Calculated properties

compound; space group; theory; result
intermetallic InSn3; I4/mmm, no. 139; r2SCAN; "Im ε_inter at ħω = 3 eV 7.5; Im ε_inter at ħω = 5 eV 1.2"
Au2SbTe2; P-3m1, no. 164; r2SCAN+rVV10; "Im ε_inter at ħω = 3 eV 10; Im ε_inter at ħω = 5 eV 6.9"
intermetallic LaScZn4; P6/mmm, no. 191; r2SCAN; "Im ε_inter at ħω = 0.5 eV 54; Im ε_inter at ħω = 0.75 eV 38; Im ε_inter at ħω = 1 eV 29; Im ε_inter at ħω = 1.25 eV 23; Im ε_inter at ħω = 1.5 eV 20; Im ε_inter at ħω = 2 eV 13"
intermetallic SrRhGa; P4/nmm, no. 129; r2SCAN; "Im ε_inter at ħω = 0.5 eV 14; Im ε_inter at ħω = 0.75 eV 33; Im ε_inter at ħω = 1 eV 60; Im ε_inter at ħω = 1.25 eV 32; Im ε_inter at ħω = 1.5 eV 21; Im ε_inter at ħω = 2 eV 14"
intermetallic Sc3Pd4Al4; Immm, no. 71; r2SCAN; "Im ε_inter at ħω = 0.5 eV 89; Im ε_inter at ħω = 0.75 eV 50; Im ε_inter at ħω = 1 eV 35; Im ε_inter at ħω = 1.25 eV 30; Im ε_inter at ħω = 1.5 eV 22; Im ε_inter at ħω = 2 eV 19"
intermetallic Sc3Ru2Rh; P4/mmm, no. 123; r2SCAN; "Im ε_inter at ħω = 3 eV 12; Im ε_inter at ħω = 5 eV 13"
Mg2Pt2ZnSi (magnesium platinum zinc silicide); Ibam, no. 72; r2SCAN; "Im ε_inter at ħω = 0.5 eV 74; Im ε_inter at ħω = 0.75 eV 53; Im ε_inter at ħω = 1 eV 40; Im ε_inter at ħω = 1.25 eV 36; Im ε_inter at ħω = 1.5 eV 26; Im ε_inter at ħω = 2 eV 19"
intermetallic PtCu5Zn6; Cmmm, no. 65; r2SCAN; "Im ε_inter at ħω = 3 eV 9.6; Im ε_inter at ħω = 5 eV 6.3"
intermetallic TaNbSn; I4mm, no. 107; r2SCAN; "Im ε_inter at ħω = 0.5 eV 8.6; Im ε_inter at ħω = 0.75 eV 33; Im ε_inter at ħω = 1 eV 34; Im ε_inter at ħω = 1.25 eV 33; Im ε_inter at ħω = 1.5 eV 28; Im ε_inter at ħω = 2 eV 24"
Ba2SiS; Cmcm, no. 63; r2SCAN+rVV10; "Im ε_inter at ħω = 3 eV 5.8; Im ε_inter at ħω = 5 eV 5.7"
Zr4RhZn3; P4/mmm; r2SCAN; "Im ε_inter at ħω = 0.5 eV 49; Im ε_inter at ħω = 0.75 eV 38; Im ε_inter at ħω = 1 eV 38; Im ε_inter at ħω = 1.25 eV 37; Im ε_inter at ħω = 1.5 eV 28; Im ε_inter at ħω = 2 eV 23"
intermetallic SrInAl; Pnma, no. 62; r2SCAN; "Im ε_inter at ħω = 0.5 eV 22; Im ε_inter at ħω = 0.75 eV 23; Im ε_inter at ħω = 1 eV 28; Im ε_inter at ħω = 1.25 eV 27; Im ε_inter at ħω = 1.5 eV 26; Im ε_inter at ħω = 2 eV 31"